First-principles data

formula  space group  case  functional  remark  defect formation energy [eV]
InGa3O6  R3  neutral F interstitial, 40-atom cell, from the pure elements  DFT (PBEsol)  -  1.73
calcium titanosilicate  C2/c  neutral Ti antisite on the Si site, relative to the pure elements, supercell of 32 atoms  DFT (PBE)  doubtful: it includes the strain energy of another functional's geometry  -0.07
ZnCdSe₂  Pmc2₁  neutral Cd vacancy, relative to the pure elements, supercell of 32 atoms  revPBE  doubtful: it includes the strain energy of another functional's geometry  3.08
SnSiO₄  P4̄2₁m  neutral Sn antisite on the Si site, relative to the pure elements, supercell of 24 atoms  DFT-LDA  doubtful  3.86
Al₂Ga₂PdGe  R3m  neutral Ga antisite on the Al site (10-fold site), relative to the pure elements, supercell of 24 atoms  PET-OMAD-S (machine-learned potential)  -  0.25
Mo4GaSe4S4  Cm  neutral Mo vacancy (next to 3 Mo, 3 S and 3 Se), 26-atom cell, from the pure elements  PET-OMat-S (machine-learned potential)  -  2.57
AlCuSiSe₄  I4̄  neutral Al vacancy, relative to the pure elements, supercell of 35 atoms  r2SCAN meta-GGA  doubtful: it includes the strain energy of another functional's geometry  4.18
GeSi3  P3m1  neutral Si vacancy (site 8 of 9), 36-atom cell, Ge-rich  DFT (PBE)  -  3.45